Task: estimate the an NMR calculation (GIPAW in r2SCAN-L) result for C2MgO6Pb (R-3).
Answer: span of ¹³C's shielding 65.9 ppm